Simulation summary

| Crystal | Space group | Case | Theory | Remark | Seebeck coefficient S at T = 600 K and doping concentration 1e+18 cm⁻³ [uV/K] | Seebeck coefficient S at T = 600 K and doping concentration 1e+19 cm⁻³ [uV/K] | Seebeck coefficient S at T = 600 K and doping concentration 1e+20 cm⁻³ [uV/K] | Seebeck coefficient S at T = 600 K and doping concentration 1e+21 cm⁻³ [uV/K] |
|---|---|---|---|---|---|---|---|---|
| CaC₄O₄ (calcium squarate) | No. 141 | p-type transport | HSE06 + spin-orbit coupling | The holes are so heavy that they may hop rather than move in bands, which the calculation assumes | 828 | 629 | 431 | 231 |
| AgInSe₂ (silver indium diselenide) | No. 160 | CB electrons | r²SCAN + spin-orbit coupling | The undoped crystal's own electrons and holes change the coefficient by 10 μV/K or more up to 10²⁰ per cm³ at 300 K, up to 10²⁰ at 600 K and up to 10²⁰ at 900 K, and the second set's often at heavier doping and lower temperature too. Those values hang on the overlap, and on giving electrons and holes the same relaxation time. r2SCAN can close a real gap. HSE06 gives these bands no gap | -25 | -26 | -33 | -30 |
| CrVO4-type indium(III) phosphate | - | p-type transport | r²SCAN + spin-orbit coupling | - | 664 | 466 | 274 | 126 |
| LaTaS₄ | No. 141 | p-type transport | r²SCAN + spin-orbit coupling | - | 700 | 501 | 305 | 121 |